{"compound": "CaNi2Ga2", "system": "(100) slab, ~8 Å thick, outermost Ca replaced by Eu", "method": "HSE06", "spin polarization near EF [%]": -4.16, "largest local spin magnetic moment μ_spin [Bohr magnetons]": 6.946}
{"compound": "ScInN2", "space_group": "#47", "system": "neutral In monovacancy (V_In) (site 1 of 2), 24-atom cell, chemical potentials of the pure elements", "method": "r2SCAN+rVV10", "formation energy [eV]": 5.29}
{"compound": "Pt7Ni", "space_group": "Fm-3m", "system": "neutral B interstitial, 32-atom cell, from the pure elements", "method": "r2SCAN", "remark": "doubtful", "formation energy [eV]": -0.23}
{"compound": "YTaGe", "space_group": "#129", "system": "Sb on the Ge site (Sb_Ge), 1 out of 8", "method": "r2SCAN", "mean density of states in a window of roughly ±0.4 eV centred on EF [states/eV per atom]": 0.700}
{"compound": "(11-20) HfNb2WN4 surface", "space_group": "#187", "system": "film thickness 4.5 Å", "method": "HSE06", "remark": "doubtful: it includes the strain energy of another functional's geometry", "γ_surf [J m-2]": 2.24}
{"compound": "Li12Nb4PO13", "space_group": "P1", "method": "r2SCAN+rVV10", "remark": "doubtful", "largest local spin magnetic moment μ_spin [Bohr magnetons]": 0.154}
{"compound": "Y2CI2", "space_group": "#166", "system": "freestanding sheet, thickness of 2 layers", "method": "rVV10", "E_vac − E_CBM [eV]": 4.71}
{"compound": "MoNiP", "space_group": "Pnma", "system": "(110) surface, 9.2 Å film", "method": "vdW-DF2", "remark": "doubtful: it includes the strain energy of another functional's geometry", "γ_surf [J m-2]": 1.21}